Simulation summary

crystal & space group & functional & remark & average electron effective mass [m_e] \\
\hline
Al3 In2 P3 Sb2 & Cm, no. 8 & PBEsol & doubtful & 0.10 \\
alpha-thorium silicate & - & LAK & doubtful & 3.56 \\